DFT results

Task: estimate the r²SCAN-D4//ωB97X-D3(BJ) result for the gas-phase ion-pair formation e⁻ + TaF5(py) → TaF5⁻ + pyridine⁺ + e⁻ (py: pyridine) (remark: not checked against measurements).
Answer: thermochemical threshold E_th(0 K) 9.21 eV

Q: What does B2GP-PLYP-D3(BJ)//ωB97X-D3(BJ) give for Cl⁻ production by DEA to gas-phase SnFCl3 with SnFCl2 as the neutral fragment (remark: not checked against measurements)?
A: The thermochemical threshold E_th(0 K) is -0.01 eV.

Q: What does CCSD(T)//ωB97X-D3(BJ) give for the gas-phase dissociative ionization e⁻ + CF3CF=CH2 → CF3 + CH2=CF⁺ + 2 e⁻ (parent molecule: 2,3,3,3-tetrafluoropropene)?
A: The thermochemical threshold E_th(0 K) is 13.43 eV.

Task: estimate the PBE0-D3(BJ)//ωB97X-D3(BJ) result for gas-phase CO⁺ formation via e⁻ + Mo(C6H6)(CO)2 → Mo(C6H6)(CO) + CO⁺ + 2e⁻ (remark: not checked against measurements).
Answer: thermochemical threshold E_th(0 K) 16.20 eV